(1 0 0) In$_2$NaPSe$_2$ surface (I-4m2)
functional: r2SCAN+rVV10
surface formation energy: 0.63 J/m2

(1 1 1) BiErO$_3$ surface (Ibca)
functional: r²SCAN
remark: perhaps lowered by a distortion
surface formation energy: 0.60 J/m2

(1 0 0) chalcopyrite SnMgP$_2$ surface
functional: r²SCAN
surface formation energy: 0.86 J/m2

(1 0 1) Hf$_2$AcN$_3$ surface (Immm)
functional: r²SCAN
surface formation energy: 1.45 J/m2

(1 0 3) ordered Mg$_{0.5}$Hg$_{0.25}$Zn$_{0.25}$S surface (I-42m)
functional: r²SCAN
surface formation energy: 0.68 J/m2

(10-12) OsV$_3$Ta$_2$ surface (P6$_3$/mmc)
functional: r²SCAN
surface formation energy: 3.36 J/m2

(0 0 1) layered perovskite RuSr$_2$O$_4$ surface (I4/mmm)
functional: r²SCAN
surface formation energy: 0.78 J/m2

xifengite (Fe$_5$Si$_3$), (11-22)-oriented surface
functional: r²SCAN
surface formation energy: 1.92 J/m2

(1 1 2) Co$_4$Fe$_3$ surface (I4/mmm)
functional: r²SCAN
surface formation energy: 2.88 J/m2

(1 1 1) ZrSr$_2$O$_4$ surface (Pbam)
functional: r²SCAN
surface formation energy: 0.88 J/m2

(2 0 -1) Sc$_8$Sb$_4$S$_3$ surface (C2/m)
functional: r²SCAN
surface formation energy: 0.54 J/m2

Cu3SiO4 (I-42m), (110) surface
functional: r2SCAN+U+rVV10
surface formation energy: 0.95 J/m2

(10-10) BiIn$_2$ surface (P6$_3$/mmc)
functional: RPBE
remark: perhaps lowered by a distortion
surface formation energy: 0.19 J/m2

(1 1 0) ordered Ga$_{0.2}$Al$_{0.8}$As surface (Imm2)
functional: r²SCAN
surface formation energy: 1.06 J/m2

(0 1 2) Al$_7$Zn$_5$ surface (Pmm2)
functional: r²SCAN
surface formation energy: 0.91 J/m2

(0 1 1) α-PbO2-type ZnF$_2$ surface
functional: r2SCAN+rVV10
surface formation energy: 0.86 J/m2